## ordered Mg₀.₅Hg₀.₅SnP₂ (space group I4̄), antisite Mg on the Sn sublattice, Wyckoff 2d, x = 0, y = 0.5, z = 0.75
r²SCAN+rVV10 with HSE06 band edges results
remark: further charges may be stable
number of unpaired electrons in the -1 charge state: 1
number of unpaired electrons in the -2 charge state: 0.00

## GeO₂, O vacancy migration, rutile, q=+2
r2SCAN results
remark: not checked against measurements
migration barrier for the second-shortest hop (2.68 Å): 1.71 eV

## alpha-quartz O₂Si (space group P3₂21), P–As defect pair (P_Si–As_Si)
HSE06 results
remark: the host may rearrange around As_Si–P_Si(0)
E_bind for EF = Ev + Eg/2 (positive = bound): 0.95 eV
E_bind for neutral defects (positive = bound): 4.01 eV

## N₃Ti₂Zr₂ (space group C2/m), (100)-oriented surface, outermost layer N, subsurface Zr and, on the other side, outermost layer Zr, subsurface Ti
r2SCAN results
mean E_surf: 2.76 J/m2
average isotropic surface stress (positive = tensile): -0.1 N/m